DFT results

r²SCAN+SOC run on AlLaO3 (I4/mcm), p-type carriers finished: highest power factor over relaxation time (300 K) = 39 ×10¹⁰ W/(m K² s), highest power factor over relaxation time (600 K) = 73 ×10¹⁰ W/(m K² s), highest power factor over relaxation time (900 K) = 88 ×10¹⁰ W/(m K² s)
HSE06+SOC run on Cu3TaTeSe2S (Cm), holes finished: highest power factor over relaxation time (with a coefficient of at least 100 microvolt per K, 300 K) = 2.8 ×10¹⁰ W/(m K² s), highest power factor over relaxation time (with a coefficient of at least 100 microvolt per K, 600 K) = 17 ×10¹⁰ W/(m K² s)
HSE06+SOC run on Lu3TaO7 (P-1), holes finished: highest power factor over relaxation time (300 K) = 9.4 ×10¹⁰ W/(m K² s), highest power factor over relaxation time (600 K) = 13 ×10¹⁰ W/(m K² s), highest power factor over relaxation time (900 K) = 15 ×10¹⁰ W/(m K² s)
r²SCAN+SOC run on α-KNO3 (Pnma), holes (remark: The holes are so heavy that they may hop rather than move in bands, which the calculation assumes) finished: highest power factor over relaxation time (300 K) = 13 ×10¹⁰ W/(m K² s), highest power factor over relaxation time (600 K) = 15 ×10¹⁰ W/(m K² s), highest power factor over relaxation time (900 K) = 13 ×10¹⁰ W/(m K² s)
r²SCAN+SOC run on RhKRb2F6 (Fm-3m), p-type carriers (remark: The holes are so heavy that they may hop rather than move in bands, which the calculation assumes) finished: highest power factor over relaxation time (300 K) = 1.8 ×10¹⁰ W/(m K² s), highest power factor over relaxation time (600 K) = 1.3 ×10¹⁰ W/(m K² s), highest power factor over relaxation time (900 K) = 1.2 ×10¹⁰ W/(m K² s)
r²SCAN+SOC run on PbCs2O3 (Cmcm), p-type carriers (remark: The holes are so heavy that they may hop rather than move in bands, which the calculation assumes) finished: highest power factor over relaxation time (300 K) = 7.5 ×10¹⁰ W/(m K² s), highest power factor over relaxation time (600 K) = 9.6 ×10¹⁰ W/(m K² s), highest power factor over relaxation time (900 K) = 10 ×10¹⁰ W/(m K² s)
r²SCAN+SOC run on Zr2HfCa3N6 (C2/m), p-type carriers (remark: The undoped crystal's own electrons and holes change the coefficient by 10 μV/K or more up to 10¹⁸ per cm³ at 900 K, and the second set's often at heavier doping and lower temperature too. Those values hang on the gap, and on giving electrons and holes the same relaxation time. r2SCAN usually makes a gap too narrow. HSE06 gives these bands a gap of 1.38 eV) finished: highest power factor over relaxation time (300 K) = 5.9 ×10¹⁰ W/(m K² s), highest power factor over relaxation time (600 K) = 18 ×10¹⁰ W/(m K² s), highest power factor over relaxation time (900 K) = 40 ×10¹⁰ W/(m K² s)
HSE06+SOC run on TlMg2Li (Fm-3m), electrons in the conduction band finished: highest power factor over relaxation time (300 K) = 2.9 ×10¹⁰ W/(m K² s), highest power factor over relaxation time (600 K) = 10 ×10¹⁰ W/(m K² s), highest power factor over relaxation time (900 K) = 20 ×10¹⁰ W/(m K² s)